Computed values

Calculations on an O atom (of a hydroxyl; neighbours In at 2.17 Å (which has 5 O), In at 2.33 Å (6 O), In at 2.34 Å (5 O); H at 0.970 Å; 0.97 Å from the defect) at interstitial H (charge +1; as a hydroxyl; nearest metals In at 2.5 Å, In at 2.5 Å, In at 2.6 Å, In at 2.7 Å and In at 3.5 Å) in amorphous In-Zn-O with In:Zn = 1:2 with LAK with a full core hole on r²SCAN geometries (remark: such values missed their lab check; a learned potential made the glass; includes a lasting rearrangement of the glass) yield an oxygen K-edge absorption threshold shift ΔE relative to the same atom in the absence of the defect of 2.34 eV and an O K-edge XAS centroid shift vs. the same atom in the defect-free structure of 0.76 eV.

Calculations on an O atom (bonded to 1 In and 2 Zn; to 2 In and 2 Zn without the defect; 3.03 Å from the defect) at interstitial H (charge -1; as H on metal; nearest metals Zn at 1.6 Å, In at 1.9 Å, Ga at 3.4 Å, Zn at 3.5 Å and Zn at 3.5 Å) in amorphous InGaZnO_x (In/Ga/Zn molar ratio 2/1/2) with HSE06 on r²SCAN geometries (remark: such values missed their lab check; a learned potential made the glass; usually not the lowest form at this charge; the sign means little, as η is near 1) yield a ¹⁷O quadrupolar coupling constant C_Q of 4.05 MHz.

Calculations on Rh_Al in sapphire (Al₂O₃) (charge -2, spin 1, about C3 symmetry, nucleus: Al with 6 O at 1.81 to 2.08 Å, 2.75 Å from the atom with the most spin, mean of 3 alike) with r²SCAN on HSE06 geometries yield an e²qQ/h of ²⁷Al of -3.02 MHz and a site spin magnetisation (Voronoi-cell integration) of -0.001 electrons.

Calculations on the F_O–P_Si center in Si₂N₂O [Cmc2₁, No. 36] (charge +1, spin 1/2, about C1 symmetry, nucleus: N with 1 P at 1.64 Å and 2 Si at 1.76 to 1.78 Å, 1.64 Å from the atom with the most spin) with HSE06 hybrid DFT yield a nitrogen-14 hyperfine interaction tensor eigenvalue closest to zero of 6.93 MHz, a ¹⁴N A-tensor eigenvalue of intermediate magnitude of 7.24 MHz, a largest-magnitude principal component of the nitrogen-14 hyperfine interaction of 30.3 MHz and a core-polarization contribution to the ¹⁴N isotropic hyperfine coupling constant of -7.46 MHz.

With rev-vdW-DF2//r²SCAN+rVV10, we obtain for the reaction La* + WCl6(g) → [1 W in La's place, with 3 Cl adsorbed]* + LaCl3(g) at a top La atom (originally bonded to 6 O) on bare (0001) surface of hexagonal La₂O₃ (1.20 nm² surface cell) (remark: not checked against measurements) a reaction energy of the conversion of -5.22 eV.

With r2SCAN meta-GGA, we obtain for an O atom (bonded to 1 Ga and 3 Zn; 3.09 Å from the defect) at an O vacancy (charge 0; the missing O was bonded to 1 Ga and 3 Zn; nearest metals Zn at 1.5 Å, Ga at 2.2 Å, Zn at 2.4 Å, Zn at 2.6 Å and Ga at 3.1 Å) in amorphous InGaZnO_x (In/Ga/Zn molar ratio 1/3/6) (remark: such values missed their lab check; a learned potential made the glass; it may ionize in a larger cell) a ¹⁷O quadrupolar coupling constant C_Q of 3.95 MHz and an electric-field-gradient (EFG) asymmetry η of 0.51.

Calculations on Ruᵢ in ordered Ga₀.₂₅Al₀.₇₅P [P-43m, No. 215] (alloy with an ordered atomic arrangement) with DD-RSH-CAM (remark: a lower state may be missing; this method missed its lab check) yield a most positive stable charge state of 2 e.

With LAK on r²SCAN geometries, we obtain for cubic SrTiO3 (Pm-3m) with Ta on 6.25% of the Ti sites (1.0×10²¹ cm⁻³) (periodic array of neutral dopants, at the undoped r2SCAN lattice, no spin-orbit coupling) (remark: the same calculation in HSE06 missed its lab check; forms that distort the whole host were lower) a Drude effective mass of the dopant-free host with as many conduction electrons, modelled with rigid bands of 0.769 m_e and an unscreened intraband plasma energy ħω_p of the dopant-free host with the Fermi level rigidly shifted to the same electron density of 1.37 eV.

With HSE06 on r²SCAN+rVV10 geometries, we obtain for polar orthorhombic (Pca21) ZrO2 with In on 6.25% of the cation sites and compensating vacancies on 1.56% of the O sites ((111) film at 0% biaxial strain, one quasi-random Zr30In2O63 cell, uniform polarization reversal with the polar and spacer layers swapping roles) (remark: not checked against measurements) a barrier height for polarization switching of 35.1 meV per formula unit.

With HSE06 on r²SCAN+rVV10 geometries, we obtain for a heterostructure of monolayer SnS₂ on polar monolayer CuBiP₂S₆ ((√3×√3)R30° on (1×1), polar layer strained to fit, with SnS₂ on its Cu-bearing face and its dipole pointing toward that face) (remark: not checked against measurements) a valence band maximum relative to the vacuum above (at 0.47 of the way from Γ to M in the supercell's folded zone) of -6.483 eV, a share of the VBM partial charge density in layer 1 from the bottom of 98 %, a share of the VBM partial charge density in layer 2 from the bottom of 2 %, an E_CBM − E_vac(above) at M of the supercell's folded zone of -4.930 eV, a proportion of the conduction-band-edge state localised in layer 1 from the bottom of 2 % and a proportion of the conduction-band-edge state localised in layer 2 from the bottom of 98 %.

With GGA-PBEsol, we obtain for a single adatom of Sb at a step of type A (square microfacet) on Cu(111) (remark: the same calculation in r2SCAN+rVV10 missed its lab check on barriers) a terrace hopping barrier, upper terrace of 0.050 eV, an activation energy for adatom hopping along the foot of the step of 0.342 eV, a step-down diffusion barrier via the hopping mechanism, relative to the upper-edge site of 0.666 eV, an Ehrlich–Schwoebel barrier for hopping (step-descent saddle energy minus terrace saddle energy) of 0.513 eV, an activation energy for step descent via the exchange mechanism, starting at the upper edge of 0.147 eV and an excess energy of the exchange-descent transition state over the terrace-diffusion transition state of -0.007 eV.

Calculations on an O atom (bonded to 1 Ga and 2 Zn; 2.84 Å from the defect) at an O vacancy (charge +2; the missing O was bonded to 4 Zn; nearest metals Zn at 2.2 Å, Zn at 2.6 Å, Zn at 2.8 Å, Ga at 3.1 Å and Zn at 3.3 Å) in amorphous Ga-Zn-O with Ga:Zn = 1:2 with r2SCAN meta-GGA (remark: not checked against measurements; a learned potential made the glass; includes a lasting rearrangement of the glass; without the cell's charged background, about 0.2 eV higher per unit of positive charge; with the core hole its sign may differ) yield an initial-state O 1s core-level binding energy shift relative to the O average in the defect-free film of 0.02 eV and an initial-state ΔBE(O 1s) vs. the same atom without the defect of 0.34 eV.

With GGA-PBEsol, we obtain for polar o-HfO₂ co-doped with cation-site La (6.25%) and anion-site H (3.12%) (stress-free cell, one SQS of composition Hf₃₀La₂O₆₂H₂, uniform +P to -P reversal, polar ↔ spacer layers) (remark: the same calculation in r2SCAN+rVV10 missed its lab check; real films switch at far lower fields) an intrinsic coercive field for forward switching, from the steepest slope of the energy path of 15.2 MV/cm and a homogeneous-switching coercive field from the path's steepest slope, backward of 11.0 MV/cm.

Calculations on the bond-breaking step that turns adsorbed NH₃ into adsorbed NH₂ plus hydrogen adatom on Si/Ti-terminated Ti₅Si₃(0001) with optB88-vdW//rev-vdW-DF2 (remark: the same calculation in rev-vdW-DF2 missed its lab check; the program warned about an electronic state) yield a transition-state energy relative to the adsorbed reactant of 0.73 eV and an E_TS relative to the gas-phase reactant of -0.53 eV.

With HSE06 (relaxed in HSE06), we obtain for H_i defect in amorphous In-Hf-Zn oxide, cation ratio In:Hf:Zn = 3:1:2 (mean over samples, E_F = E_c, versus ½H₂) (remark: a learned potential made the glass; the activation energy is too high, to judge by measurements on In-Ga-Zn oxides) a formation energy of the most stable site plus percolation barrier for migration, charge +1 of 0.46 eV.

Calculations on the step MoOCl₄* + Al* → MoOCl₃* + AlCl* on Mo(110) with a preadsorbed Al coverage of 14.3 nm⁻² (surface cell area 1.12 nm²) with harmonic transition-state theory on RPBE//rev-vdW-DF2 (remark: it may split as it lands; only an estimate, as no saddle converged; may be too fast, as any rise to the separated fragments isn't counted) yield a log10 of the forward rate constant in s⁻¹ at 200 °C, per site at unit coverages of 4.7, a log10 of the forward rate constant in s⁻¹ at 300 °C, per site at unit coverages of 6.2 and a log10 of the forward rate constant in s⁻¹ at 400 °C, per site at unit coverages of 7.2.

Calculations on a Zn atom (neighbours O at 1.90, 1.95, 1.96 and 2.05 Å; nearest metal Ga at 2.79 Å; 2.31 Å from the defect) at an O vacancy (charge +2; the missing O was bonded to 1 In, 2 Ga and 1 Zn; nearest metals In at 2.1 Å, Zn at 2.3 Å, Ga at 2.4 Å, Ga at 2.4 Å and In at 2.8 Å) in amorphous InGaZnO_x (In/Ga/Zn molar ratio 1/3/2) with LAK on r²SCAN geometries (remark: such values missed their lab check; a learned potential made the glass) yield a ⁶⁷Zn quadrupolar coupling constant C_Q of 28.7 MHz and an electric-field-gradient (EFG) asymmetry η of 0.49.

Calculations on the ligand transfer F* + Sn(CH3)4 → CH3* + SnF(CH3)3, which hands CH3 to a top Zn atom (originally bonded to 4 F and 1 O) on fluorinated ZnO(10-10) in the wurtzite structure, 11.9×10¹⁴ F/cm² (1.34 nm² surface cell) with r²SCAN+rVV10 (remark: not checked against measurements; the surface is metastable, as it has a lower form) yield a pre-reaction adsorption energy, negative for a bound state of -0.54 eV, a reaction energy from the separated reactants to the separated products of 0.45 eV, an energy of reaction from the isolated reactants to the adsorbed products, without desorption of -0.56 eV, a desorption energy of the gaseous reaction product of 1.01 eV and an energy of the separated products relative to the separated reactants, in the most stable surface configuration found of 0.27 eV.

Calculations on the gas-phase dissociative ionization e⁻ + PMe2(OiPr) → PMe2⁺ + OiPr + 2 e⁻ with ωB97M-V//ωB97X-D3(BJ) (remark: not checked against measurements) yield a thermodynamic threshold (T = 0 K) of 11.47 eV.

With BEEF-vdW on rescaled rev-vdW-DF2 geometries, we obtain for stepped Ru(10-15) with an adsorbed layer of atomic O (4.9 O atoms per nm²) (remark: the same calculation in rev-vdW-DF2 missed its lab check on pure metals) a ⟨E_ads⟩ per O, reference H₂O(g) − H₂(g), negative if exothermic of -0.38 eV.

With G0W0@ωB97X-D3(BJ)//ωB97X-D3(BJ), we obtain for gaseous Sn(dmamp) (name: (1-dimethylamino-2-methyl-2-propoxo)tin) (remark: not checked against measurements) a vertical ionization energy from occupied level 19 (counted from the HOMO, degenerate levels as one) of 17.1 eV, a vertical ionization energy from occupied level 20 (counted from the HOMO, degenerate levels as one) of 18.1 eV, a vertical ionization energy from occupied level 21 (counted from the HOMO, degenerate levels as one) of 20.5 eV, a vertical ionization energy from occupied level 22 (counted from the HOMO, degenerate levels as one) of 22.2 eV, a vertical ionization energy from occupied level 23 (counted from the HOMO, degenerate levels as one) of 23.0 eV and a vertical ionization energy from occupied level 24 (counted from the HOMO, degenerate levels as one) of 23.7 eV.

Calculations on a single Nb adatom on bare TaC(100) (unreacted with the surface) with r²SCAN+rVV10 (remark: this method missed its lab check) yield a single-atom adsorption strength relative to the gas-phase atom (higher = more strongly bound) of 4.33 eV.

Calculations on a Ga atom (bonded to 4 O; 3.04 Å from the defect) at an O vacancy (charge +2; the missing O was bonded to 2 Ga and 1 Zn; nearest metals Zn at 2.1 Å, Ga at 2.3 Å, Ga at 2.9 Å, Ga at 3.0 Å and Zn at 3.7 Å) in amorphous InGaZnO_x (In/Ga/Zn molar ratio 1/2/1) with HSE06 on r²SCAN geometries (remark: such values missed their lab check; a learned potential made the glass) yield a ⁷¹Ga QCC (C_Q) of 33.0 MHz.

With ωB97X-D3(BJ), we obtain for the TS for the homogeneous vapor-phase exchange of ligands that converts SiF₄ and SiH(CH₃)₃ into SiHF₃ and SiF(CH₃)₃ (singlet-state reaction) a Si-F distance (forming bond) of 1.97 Å and a forming-bond Si-F Mayer BO of 0.42.

Calculations on Sb/GaN(10-10) (single adatom, bare surface) with rev-vdW-DF2 (remark: not checked against measurements) yield a ΔE_ads from the free atom (negative = exothermic) of -2.444 eV.

Calculations on a single Cu atom inserted into an organosilicate glass network (SiCOH) with a 2:3 ratio of methyl groups to Si atoms (q = 0, mean over supercells) with r2SCAN meta-GGA (remark: not checked against measurements; the glass is a bond-switching model; charge or spin leaves the guest in some cells; a lower path may be missing) yield an overall barrier to travel 10 Å from the most stable position of 1.05 eV.

With ωB97M-V/C-PCM//B3LYP-D4, we obtain for Si-Si bond cleavage in SiF₃-SiH₂OH (a cluster model of silicon) by HF₂⁻ in aqueous solution (associative attack at 1 molar etchant, with 3 more water molecules included explicitly) (remark: this method missed its lab check; the change with temperature is unreliable) a lg(k/s⁻¹) per bond from Eyring theory at 80 °C and c(etchant) = 1 mol/L of 5.3.

Calculations on Mo_Ti in rutile TiO₂ [P4₂/mnm, No. 136] (charge +1, spin 1/2, about Cs symmetry, nucleus: Ti with 6 O at 1.93 to 2.01 Å, 3.61 Å from the atom with the most spin, mean of 2 alike) with HSE06 hybrid DFT (remark: its structure isn't quite that of the measured centre) yield a site spin magnetisation (Voronoi-cell integration) of 0.011 electrons, an atomic s spin population ρ_s (PAW sphere) of 0.001 electrons, a PAW-sphere p spin population of the atom of 0.001 electrons and an integrated d spin density inside the atomic PAW sphere of 0.011 electrons.

Calculations on the gas-phase dissociative electron attachment e⁻ + TiCl3(dmp) → TiCl3 + dmp⁻ (dmp: 3-dimethylaminopropyl) with PBE0-D3(BJ)//ωB97X-D3(BJ) (remark: not checked against measurements) yield a thermodynamic threshold (T = 0 K) of 2.79 eV.

With optB86b-vdW on r²SCAN geometries, we obtain for tin diffusing by the vacancy mechanism in TiN [Fm-3m, No. 225] (N-substitutional, in a pair with V_N, rich limits at Δμ_i = 0 or zero vacancy formation energy, whichever is reached first, without other compounds) (remark: the same calculation in r2SCAN missed its lab check; diffusion in real samples may be far faster) a diffusion activation energy at the equilibrium vacancy concentration under Ti-rich conditions of 2.83 eV and a diffusion activation energy at the equilibrium vacancy concentration under N-rich conditions of 5.34 eV.

Calculations on the vapor-phase conversion of InCl₃ and SiH₂I₂ into InCl₂I and SiH₂ClI by exchange of ligands with ωB97M-V//ωB97X-D3(BJ) (remark: not checked against measurements) yield an enthalpy change of the reaction at 298 K of -44.7 kJ/mol, a free enthalpy of reaction Δ_rG at 100 °C and 1 bar of -49.5 kJ/mol, a free enthalpy of reaction Δ_rG at 200 °C and 1 bar of -50.8 kJ/mol, a free enthalpy of reaction Δ_rG at 300 °C and 1 bar of -52.0 kJ/mol and a free enthalpy of reaction Δ_rG at 400 °C and 1 bar of -53.3 kJ/mol.

With ωB97M-V/SMD//B3LYP-D4, we obtain for the wet chemical oxidation of the In-As bond in InAs (cluster model In(OH)₂(H₂O)-AsH₂) by aqueous H₂O₂ (6 additional explicit water molecules, 1 M etchant, stepwise oxidation) (remark: this method missed its lab check; includes the metal's uptake of water; the metal may hold too few waters) an E_el(reactant complex) − E_el(separated reactants) of -95.3 kJ/mol, a relative electronic energy of TS1 (In–O formation and 2 H transfers, separated reactants taken as zero) of -40.6 kJ/mol, a reaction intermediate electronic energy (bond not yet cleaved, incoming non-water group coordinated to the metal, zero at infinitely separated reactants) of -88.6 kJ/mol and a ΔE_el(separated reactants → product complex) of -351.4 kJ/mol.